Computed values

compound; symmetry; case; functional; density of states within about 0.4 eV of the Fermi level [states/eV per atom]
Ni2Ag2Cu2Al9; #156; neutral Al vacancy (site 6 of 9), 45 atoms/cell; optPBE-vdW; 0.221